DFT results

hybrid DFT (HSE06) run on Mg3N4W (C2/m) finished: average nearest-neighbor distance at the 4-coordinate W site = 1.880 Å